Calculated properties

With GGA-PBEsol, we obtain for KFeGaH6 (space group C2) a volume of 10.3 Å³ per atom.

With SevenNet-0 (machine-learned potential), we obtain for V2IrC (space group R3m) an E_form of -0.53 eV per atom.

With r²SCAN, we obtain for a neutral Mg vacancy defect (site 1 of 2) in Mg2Cd2Zn3O7 (space group R3m) (42-atom cell, from the pure elements) a formation energy E_f of 8.66 eV.

Calculations on Be6Mn8Si6O24SeS (space group P23) with GGA-PBEsol (remark: not the ground state; doubtful: two programs disagree under PBEsol) yield a m_e* of 1.01 mₑ.

With r²SCAN, we obtain for the (010) surface plane of IrPtGe2 (space group P21/m) (7.4 Å film) a surface energy per unit area of 1.62 J/m2.

Calculations on Hf4InC2Sb (space group P-6m2) with GGA-PBEsol (remark: without LO-TO splitting) yield an ω_max(Γ) of 599 cm^-1.

With rVV10, we obtain for a substitutional Br impurity at the S site in sulphotsumoite (Bi3Te2S) (1 in 6) a substitution energy of -0.40 eV.

Calculations on NbBr2I2 (space group Immm) with HISS yield a calculated widest band gap in the vicinity of the Fermi level of 2.170 eV and a calculated energy gap between occupied and unoccupied states of 2.170 eV.